At the r²SCAN+U shifted to the HSE06 gap level, monoclinic Cr1 O9 Sr3 Ti2 (C2/m, monoclinic) shows a calculated energy difference ΔE (absorption onset minus band gap) of 0.79 eV, a direct absorption edge (α = 10 μm⁻¹) of 3.42 eV, an absorption coefficient at 589 nm from direct transitions of 0.013 per μm and an ideal solar conversion efficiency of a 0.5 micron thick PV cell without phonon-assisted absorption of 7.7 %.
According to r²SCAN+U+rVV10, trigonal Br6 Mg1 Mn1 Pb1 (P-31c, trigonal) has a distance between the nearest magnesium and bromine atoms of 2.67 Å, a distance between the nearest manganese and bromine atoms of 2.68 Å and a distance between the nearest lead and bromine atoms of 3.03 Å.
According to r²SCAN+U shifted to the HSE06 gap, rhombohedral Co2 In1 O6 Sn1 (R3, rhombohedral) has a direct absorption edge (α = 1 μm⁻¹) of 3.53 eV, a calculated energy difference ΔE (absorption onset minus band gap) of 0.31 eV, a direct absorption edge (α = 10 μm⁻¹) of 3.62 eV, an absorption coefficient at 589 nm from direct transitions of 0.00 per μm and an ideal solar conversion efficiency of a 0.5 micron thick PV cell without phonon-assisted absorption of 1.1 %.
At the r²SCAN+rVV10 level, monoclinic Cs1 F1 Se2 Th1 (P21/m, monoclinic) shows an electron effective mass m* of 1.20 m₀.
At the r2SCAN level, PtB (P-1) shows a single-crystal elastic constant C45 of 61.8 GPa, a single-crystal elastic constant C46 of -0.8 GPa and a single-crystal elastic constant C56 of -22.5 GPa.
At the r2SCAN level, P3TeO9 (Cc) shows a hole effective mass along the b axis of 19 m₀, a mh* at 13° from [101] of 24 m₀ and a mh* at 8° from [10−1] of 49 m₀.
At the r2SCAN level, rhombohedral Pb4 Ti6 Zr1 (R-3m, rhombohedral) shows a DOS at EF of 0.56 per eV per atom.
According to r²SCAN shifted to the HSE06 gap, monoclinic Fr1 O4 Rb1 (C2/m, monoclinic) has a refractive index in the long-wavelength limit of 1.71, a high-frequency dielectric constant of 2.92, an index of refraction at 589 nm of 2.00, an optical birefringence (λ → ∞) of 0.331, a Δn(589 nm) of 0.617 and a direct absorption edge (α = 1 μm⁻¹) of 2.36 eV.